Calculated properties

Within HSE06 on r2SCAN geometries, a Ga atom (bonded to 4 O at 1.82 to 1.93 Å) in non-crystalline In-Ga oxide of metal composition In:Ga = 1:5 (defect-free, melt-quenched sample 7) (remark: such values missed their lab check; a learned potential made the glass; the sign means little, as η is near 1) is found to have a ⁷¹Ga NMR quadrupolar coupling parameter C_Q of 22.8 MHz.
Within HSE06 on r2SCAN geometries, a Ga atom (bonded to 5 O at 1.82 to 2.06 Å) in non-crystalline Ga-Zn oxide of metal composition Ga:Zn = 5:1 (defect-free, melt-quenched sample 8) (remark: such values missed their lab check; a learned potential made the glass) is found to have a ⁷¹Ga NMR quadrupolar coupling parameter C_Q of 15.1 MHz.
A Ga atom (with a share of the trapped electrons; neighbours O at 1.87, 1.87 and 1.92 Å; nearest metal Ga at 2.33 Å; 2.49 Å from the defect) at interstitial H (charge -1; as a hydroxyl; nearest metals Ga at 2.5 Å, Ga at 2.5 Å, Ga at 2.8 Å, Ga at 2.9 Å and Ga at 3.1 Å) in non-crystalline Ga2O3 was studied in LAK on r2SCAN geometries (remark: such values missed their lab check; a learned potential made the glass; metals trap two of the electrons), where its ⁷¹Ga NMR quadrupolar coupling parameter C_Q equals -25.1 MHz and its quadrupolar asymmetry equals 0.36.